1. Si31P (No. 217): r²SCAN shear modulus 52 GPa, Young's modulus 133 GPa
2. Sc-Au-Al compound ScAuAl (No. 190): r²SCAN shear modulus 40 GPa, Young's modulus 108 GPa
3. Zr-Au-Zn compound ZrAu2Zn (No. 225): r²SCAN+rVV10 shear modulus 22 GPa, Young's modulus 63 GPa
4. AgBa2O2Cl (No. 166): r²SCAN shear modulus 14 GPa, Young's modulus 39 GPa